First-principles data

| formula | method | remark | thermodynamic threshold energy at 0 K [eV] |
|---|---|---|---|
| gas-phase dissociative ionization e⁻ + Hf(NHMe)4 → Hf(NHMe)3 + NHMe⁺ (rearranged) + 2 e⁻ | PBE0-D3(BJ)//ωB97X-D3(BJ) | not checked against measurements | 10.18 |
| the gas-phase dissociative ionization e⁻ + V(O)H2 → V(O)H + H⁺ + 2 e⁻ | ωB97M-V//ωB97X-D3(BJ) | not checked against measurements; unsure, as CCSD(T) disagrees | 15.81 |
| gas-phase electron-impact dissociative ionization e + Ti(SiH3)Cl3 → TiCl3⁺ + SiH3 + 2e | PBE0-D3(BJ)//ωB97X-D3(BJ) | not checked against measurements | 10.59 |
| gas-phase ion-pair formation e⁻ + Te(tBu)2 → Te(tBu)⁻ + tBu⁺ + e⁻ | ωB97M-V//ωB97X-D3(BJ) | not checked against measurements | 6.74 |